Calculated properties

Crystal, Symmetry, Case, Method, Remark, Result
InGaZnO4, No. 160, "(11-20) surface plane, 5.0 Å thick film", PBE, -, γ_surf 1.06 J m-2
CoNiAl2, No. 123, -, LDA, -, D(E) averaged from about 0.2 eV below to about 0.2 eV above EF 0.596 states/eV per atom
Ge4Se3Te, -, sheet, HSE06, "doubtful: the k-mesh, or the interpolation on it, may be too coarse", ionization potential (IP) 4.46 eV
Ge2SiN4, No. 9, "neutral silicon-site vacancy, 28-atom cell, chemical potentials of the pure elements", r2SCAN, -, formation energy E_f 10.20 eV
RbFeS2, No. 15, "(001) surface plane, 4.8 Å thick film", PBEsol, -, ionization potential (IP) 4.46 eV
1T-HfS2, No. 164, "atomically thin sheet, layer count 2", LDA, -, ionization potential (IP) 6.37 eV
ordered Mg0.5Zn0.5O, No. 160, -, PBEsol, -, Hill shear modulus 42.42 GPa; isotropic Young's modulus in the Voigt–Reuss–Hill (VRH) scheme 114.9 GPa; C11 212.1 GPa; C12 103.2 GPa; C13 82.50 GPa; C33 220.7 GPa
Sn3Si3N8, P-6, "C substituting for N (next to 3 Si), 1 in 16", mBJ, -, calculated width of the largest electronic gap close to EF 2.510 eV; calculated ε(lowest unoccupied) − ε(highest occupied) 2.510 eV
TiSi3C4, No. 156, -, r2SCAN+rVV10, -, average electron effective mass 0.91 m₀
Li2SeO4, P21/c, -, r2SCAN, -, mean interatomic distance between selenium and its 4 nearest neighbouring atoms 1.643 Å
S, No. 154, "substitutional antimony impurity, 1 out of 27", PBE, -, ⟨d⟩ from the doped site to its 2 NNs 2.466 Å; volume change per atom 3.058 %
Mg4Zn2CdO7, No. 12, -, r2SCAN+rVV10, -, mh* (harmonic average over directions) 1.234 m₀; mixing energy relative to Mg4Zn3O7 and Mg4Cd3O7 in the C2/m structure 20.64 meV per atom
Mg2PCl, No. 156, "(11-20) surface plane, 11.9 Å thick film", HSE06@PBE, -, electron affinity χ 3.18 eV
HfZr2TiS8, C222, -, PBEsol, -, ΔHf -1.39 eV/atom
TaRu3, No. 221, "neutral tantalum-site vacancy, supercell of 32 atoms", PBEsol, -, average outward displacement of the defect's nearest neighbors -0.102 Å; largest displacement of a host atom 0.102 Å
As4P3Br3, No. 8, "atomically thin sheet, layer count 2", HSE06@PBE, -, calculated Eg 1.20 eV
calcite-type CdCO3, -, "boron replacing carbon, dopant: B, 12.5%", r2SCAN, doubtful, total spin moment per cell 1 Bohr magnetons
Cu2GaBSe4, No. 82, "(100) surface plane, 13.3 Å thick film", LDA, -, γ_surf 1.07 J m-2
Ga3AlP3As, No. 156, "neutral aluminum on the phosphorus site (next to 1 Al and 3 Ga), 32-atom cell, chemical potentials of the pure elements", PBEsol, doubtful, formation energy E_f 2.90 eV
YAlO3, No. 167, "(11-20) surface plane, 5.3 Å thick film", r2SCAN, -, mean NN distance 1.911 Å; extent of the slab's atomic coordinates along the surface normal 4.464 Å; smallest interatomic separation 1.803 Å
HfZrSe2Te2, No. 164, "neutral selenium-site vacancy, 24-atom cell, chemical potentials of the pure elements", SevenNet-0 (machine-learned potential), doubtful: it includes the strain energy of another functional's geometry, formation energy E_f 2.52 eV
γ-CuCl, -, "(110) surface plane, 7.5 Å thick film", HSE06, -, ionization potential (IP) 6.50 eV
NaAgClBr, No. 160, "(11-20) surface plane, 4.1 Å thick film", LDA, doubtful: it includes the strain energy of another functional's geometry, γ_surf 0.35 J m-2
GeO2, No. 96, "(001) surface plane, 9.1 Å thick film", PBE, -, electron affinity χ 6.14 eV